According to DFT-r2SCAN, Li6Hf2ZrN6 [#162] has an EFG V_zz (Li) of 0.016 ×10²¹ V/m², an EFG asymmetry parameter η at the Li site of 0.65, a magnitude of the Li quadrupole coupling constant of 0.016 MHz, a highest zero-field quadrupole resonance frequency of the Li nuclei of 0.008 MHz, an EFG V_zz (Hf) of 5.56 ×10²¹ V/m² and an EFG asymmetry parameter η at the Hf site of 0.00.
At the DFT-r2SCAN level, Ba2Ag4Zn3In [#115] shows a g(E_F) of 0.47 per eV per atom.
According to DFT-r2SCAN, the 119Sn Mössbauer parameters of La2MgPd3Sn4 [#115] has a site-averaged isomer shift δ_IS (CaSnO3 or SnO2 reference) of 1.77 mm/s.
At the r2SCAN+rVV10 level, Mg5GeBr12 [#12] shows a Ge 4s PDOS per atom integrated over occupied states of 2.0, a VBM-referenced center of mass of the occupied Ge 4s partial DOS of -5.95 eV, a Ge 4p PDOS per atom integrated over occupied states of 1.7, a Br 4p PDOS per atom integrated over occupied states of 5.6 and a VBM-referenced center of mass of the occupied Br 4p partial DOS of -2.43 eV.
According to DFT-r2SCAN, RaRh4O8 [R-3m] has an interband ε_2 averaged over 800–2500 nm of 2.2.
According to DFT-r2SCAN, Ni5Pt6Al [#12] has a V/N of 13.3 Å³/atom.
According to DFT-r2SCAN, Zr6TiIn [#123] has a magnitude of the In quadrupole coupling constant of 79.3 MHz and a highest zero-field quadrupole resonance frequency of the In nuclei of 13.2 MHz.
At the DFT-HSE06 level, Ba3Cu2P4 [#12] shows a computed electronic band gap of 0.00 eV.
At the DFT-r2SCAN level, Y2Al2SnSi [#38] shows a density of states at the Fermi energy including spin-orbit interaction of 0.28 per eV per atom.
According to DFT-r2SCAN, Y2CTe [#160] has a ⟨q_Bader⟩(Y) of 1.80 e, a ⟨q_Bader⟩(C) of -2.29 e and a ⟨q_Bader⟩(Te) of -1.31 e.
According to DFT-r2SCAN, NbV4Mn5 [#123] has a Nb 4d PDOS per atom integrated over occupied states of 4.5, an E_F-referenced center of mass of the occupied Nb 4d partial DOS of -1.94 eV, a V 3d PDOS per atom integrated over occupied states of 3.9, an E_F-referenced center of mass of the occupied V 3d partial DOS of -1.94 eV, a Mn 3d PDOS per atom integrated over occupied states of 5.8 and an E_F-referenced center of mass of the occupied Mn 3d partial DOS of -2.45 eV.
According to DFT-r2SCAN, CaIrGa3Al [#51] has a V/N of 18.4 Å³/atom.
At the DFT-r2SCAN level, Zr2VIr3 [#194] shows a Zr 4d PDOS per atom integrated over occupied states of 3.0, an E_F-referenced center of mass of the occupied Zr 4d partial DOS of -2.68 eV, a V 3d PDOS per atom integrated over occupied states of 3.9, an E_F-referenced center of mass of the occupied V 3d partial DOS of -2.34 eV, an Ir 5d PDOS per atom integrated over occupied states of 7.9 and an E_F-referenced center of mass of the occupied Ir 5d partial DOS of -3.59 eV.
According to r2SCAN+U+rVV10, Rb3Cr2SnBr9 [#164] has a plasma energy of 1.41 eV, a root mean square (RMS) electron velocity on the Fermi surface of 4.83 ×10⁵ m/s, a product of resistivity and mean free path of 126 ×10⁻¹⁶ Ω m², a lowest Drude plasma frequency of 1.22 eV, a largest principal plasma frequency of 1.49 eV and a ρλ product along the best axis of 113 ×10⁻¹⁶ Ω m².
At the r2SCAN+U level, Ca2FeGaO5 [#62] shows an electron effective mass m_n* (density of states) of 14 m0, a N_C (300 K) of 1.3e+21 cm^-3, a ΔE to next CB (same spin) of 0.00 eV, a hole effective mass m_p* of 0.75 m0, a hole DOS effective mass of 2.0 m0 and an effective valence band density of states (300 K) of 6.9e+19 cm^-3.
At the DFT-r2SCAN level, SrCa2Pd6PtB2 [#166] shows an ε_1 at 633 nm of -3.9 and an absorptive part ε_2 of the complex permittivity for 633 nm light of 17.